Calculated properties

Formula; Case; Functional; BE(Mo 3d5/2) relative to the Fermi edge with single-line experimental calibration [eV]; Mo 3d5/2 core-level shift with respect to the substrate line [eV]; Initial-state contribution to the substrate-referenced molybdenum 3d5/2 binding-energy shift [eV]; Final-state relaxation term in BE(Mo 3d5/2) − BE(substrate Mo 3d5/2) [eV]
bare Mo(110); "surface Mo atom (bonded to H and 10 Mo; level with the adsorbate-free surface's top heavy atom; one of 3 alike) beside adsorbed atomic H, coverage 0.89 per nm²"; r²SCAN ΔSCF on r²SCAN+rVV10 geometries; 227.75; -0.15; -0.01; -0.14